First-principles data

HSE06 run on Ga2S3 (I41md), -1% uniaxial strain along [001] finished: calculated smallest direct gap = 3.774 eV, energy relative to the unstrained cell = 0.530 meV/atom, uniaxial stress, positive in tension = -0.668 GPa; vs experiment: unstrained Ga2S3 (Cc): band gap = 3.4 eV
HSE06 run on Mg3TeSe2 (Immm, no. 71), biaxial ε∥ = -2%, (010) plane finished: longest distance from Se to its first shell of neighbours = 2.859 Å, strain normal to the (010) plane = 1.242 %
rVV10 run on C6H16O14 (P-1), at 2 GPa finished: hole mass (harmonic mean over directions) = 1.916 m_e
rev-vdW-DF2 run on HfNbPtS6 (P3m1, no. 156), biaxial ε∥ = -1.5%, (0001) plane finished: calculated band gap = 0.00 eV
PBEsol run on Hf4MoGe3 (I4/mcm, no. 140) finished: elastic constant C33 = 285.7 GPa, elastic constant C44 = 45.95 GPa, Poisson's ratio (Hill average) = 0.300, longitudinal speed of sound in a polycrystal = 4.624 km/s, transverse speed of sound in a polycrystal = 2.470 km/s, elastic Debye temperature = 316.3 K
PET-OMAD-S (machine-learned potential) run on Rh5InAl4 (P4/mmm, no. 123) finished: elastic constant C44 = 97.00 GPa, Poisson's ratio (Hill average) = 0.292, longitudinal speed of sound in a polycrystal = 5.775 km/s, transverse speed of sound in a polycrystal = 3.131 km/s, elastic Debye temperature = 434.3 K
SOGGA11 run on Ca2LaYMg4Si4 (C2/m, no. 12) finished: density of states within about 0.4 eV of the Fermi level = 0.349 states/eV per atom
PBEsol run on ScRh4Al3 (R-3m, no. 166), at the lattice parameters of ScRh4Ga3 finished: density of states within about 0.2 eV of the Fermi level = 0.268 states/eV per atom, shear modulus (Hill average) = 94.65 GPa, Young's modulus (Hill average) = 243.1 GPa, elastic constant C11 = 313.2 GPa, elastic constant C12 = 122.9 GPa, elastic constant C13 = 122.1 GPa